First-principles data

Calculations on MgCr2F10 in C2 with r²SCAN yield a magnetic moment per atom of 0.00 Bohr magnetons per atom.